Calculated properties

With r2SCAN, we obtain for CInTiW [P63mc] a density of 10.21 g/cm³, a mean distance to the nearest neighbour of 2.326 Å, a lattice constant a of 3.093 Å, a lattice constant c of 14.07 Å and a mean distance from the W site to its 3 nearest neighbours of 2.129 Å.
With PBEsol, we obtain for CoNi6PdPt6 [Cm] a density of 15.39 g/cm³, a mean distance to the nearest neighbour of 2.522 Å, a lattice constant a of 29.64 Å, a lattice constant b of 2.668 Å, a lattice constant c of 4.611 Å and a β of the conventional cell of 92.86 °.